DFT results

Compound; Symmetry; Functional; Result; experimental value
Rh2MgO6; P4_2/mnm, #136; DFT (r2SCAN); "mass per unit volume 5.79 g/cc; cohesive energy per atom 4.49 eV atom⁻¹; D(EF) 0.352 per eV per atom"; -
SnTiNi2; P6_3/mmc, #194; DFT (r2SCAN); "mass per unit volume 8.11 g/cc; cohesive energy per atom 4.70 eV atom⁻¹; D(EF) 0.795 per eV per atom"; SnTiNi2 (AlCu2Mn type, Fm-3m): density 8.35 g/cm³ (powder, X-ray density)
ScNaSi2O6; C2/c, #15; DFT (PBE); "mass per unit volume 3.10 g/cc; E_hull (compound itself excluded from the hull) -30 meV atom⁻¹; cohesive energy per atom 6.20 eV atom⁻¹"; -
In2Se2S; Cm, #8; r2SCAN+rVV10; "mass per unit volume 5.51 g/cc; E_hull (compound itself excluded from the hull) 18 meV atom⁻¹; cohesive energy per atom 3.44 eV atom⁻¹"; -
double perovskite Co2SmBaO5; P4/mmm, #123; r2SCAN+U; "mass per unit volume 6.94 g/cc; E_hull (compound itself excluded from the hull) 14 meV atom⁻¹; D(EF) 0.11 per eV per atom"; -
Be2TbH2; P-3m1, #164; DFT (PBE); "mass per unit volume 5.68 g/cc; E_hull (compound itself excluded from the hull) 220 meV atom⁻¹; D(EF) 0.32 per eV per atom"; -
Mn6Zr2NdSi6; I4/mmm, #139; DFT (r2SCAN); "mass per unit volume 6.02 g/cc; E_hull (compound itself excluded from the hull) 38 meV atom⁻¹; D(EF) 0.37 per eV per atom"; -
Al2PdCa; Cmcm, #63; DFT (r2SCAN); "mass per unit volume 4.16 g/cc; E_hull (compound itself excluded from the hull) -20 meV atom⁻¹; cohesive energy per atom 4.05 eV atom⁻¹; D(EF) 0.39 per eV per atom"; -
BaTiS3 (barium titanium sulfide); P6_3mc, #186; DFT (r2SCAN); "mass per unit volume 3.99 g/cc; E_hull (compound itself excluded from the hull) 8 meV atom⁻¹; cohesive energy per atom 5.06 eV atom⁻¹"; -
Ba3Ir4Sn4; I-43m; DFT (r2SCAN); "mass per unit volume 9.80 g/cc; E_hull (compound itself excluded from the hull) -20 meV atom⁻¹; cohesive energy per atom 4.88 eV atom⁻¹; D(EF) 0.64 per eV per atom"; -
CsClF2; R-3m, #166; r2SCAN+rVV10; "mass per unit volume 4.08 g/cc; cohesive energy per atom 2.90 eV atom⁻¹"; -
MoRb2F6; I4/mmm, #139; DFT (PBE); "mass per unit volume 3.54 g/cc; E_hull (compound itself excluded from the hull) -29 meV atom⁻¹; cohesive energy per atom 4.33 eV atom⁻¹"; -
Sn2ScCsS6; P-31m, #162; DFT (PBE); "mass per unit volume 3.19 g/cc; E_hull (compound itself excluded from the hull) -25 meV atom⁻¹; cohesive energy per atom 3.93 eV atom⁻¹"; -
V2NbO6; Pmn2_1, #31; PBE+U; "mass per unit volume 4.89 g/cc; D(EF) 0.10 per eV per atom"; -
FeCoB; P4/mbm; DFT (PBE); "mass per unit volume 7.85 g/cc; E_hull (compound itself excluded from the hull) 22 meV atom⁻¹; cohesive energy per atom 5.67 eV atom⁻¹; D(EF) 0.97 per eV per atom"; -
CrLa2O6; C2/c, #15; DFT (PBE); "mass per unit volume 5.41 g/cc; E_hull (compound itself excluded from the hull) -59 meV atom⁻¹; cohesive energy per atom 6.31 eV atom⁻¹"; -
Y2Ca2P3; R-3m, #166; r2SCAN+rVV10; "mass per unit volume 3.03 g/cc; E_hull (compound itself excluded from the hull) 71 meV atom⁻¹; cohesive energy per atom 4.89 eV atom⁻¹; D(EF) 0.19 per eV per atom"; -
InCoAc2O6; C2/m, #12; r2SCAN+U; "mass per unit volume 9.26 g/cc; E_hull (compound itself excluded from the hull) 32 meV atom⁻¹"; -
Mn4W3O13; P-43m; DFT (PBE); "mass per unit volume 2.58 g/cc; E_hull (compound itself excluded from the hull) 87 meV atom⁻¹; cohesive energy per atom 5.89 eV atom⁻¹"; -
RbKGe2Cl6; R3; r2SCAN+rVV10; "mass per unit volume 2.75 g/cc; E_hull (compound itself excluded from the hull) 32 meV atom⁻¹; cohesive energy per atom 3.30 eV atom⁻¹"; -
Co2Fe4Mn3Si3; Imm2, #44; DFT (PBE); "mass per unit volume 7.46 g/cc; E_hull (compound itself excluded from the hull) 10 meV atom⁻¹; cohesive energy per atom 4.95 eV atom⁻¹; D(EF) 0.75 per eV per atom"; -
AlPdHf; Pnma, #62; DFT (r2SCAN); "mass per unit volume 9.96 g/cc; cohesive energy per atom 5.40 eV atom⁻¹; D(EF) 0.56 per eV per atom"; -
Tc3Cr3La5O18; P1, #1; DFT (r2SCAN); "mass per unit volume 6.63 g/cc; E_hull (compound itself excluded from the hull) 18 meV atom⁻¹; cohesive energy per atom 6.27 eV atom⁻¹"; -
BiPoCl; P3m1, #156; r2SCAN+rVV10; "mass per unit volume 7.48 g/cc; E_hull (compound itself excluded from the hull) -35 meV atom⁻¹; cohesive energy per atom 2.77 eV atom⁻¹"; -